An ordered monolayer of the sulfonic acid C10H5F17O3S (R-SO3H → RSO3* + H*, R = 1H,1H,2H,2H-perfluorodecyl, H* on a surface anion) on adsorbate-free wurtzite-structure ZnO(10-10) (molecules packed at 1.99 per nm², 1 to a cell) was studied in rev-vdW-DF2 (remark: this kind of calculation missed its lab check; such changes were mostly too negative), where its change in work function after coating, taken as the vacuum-level step with band bending neglected equals 0.81 eV.

An ordered monolayer of the amine C4H11N (R-NH2 → RNH2*, R = butyl) on Cu(110) (clean surface) (molecules packed at 5.58 per nm², 1 to a cell) was studied in optB88-vdW on rev-vdW-DF2 geometries (remark: this kind of calculation missed its lab check; such changes were mostly too negative; noisy by about 0.05 eV; a thicker slab binds a little more weakly), where its work-function modification Δϕ due to the coating equals -2.71 eV.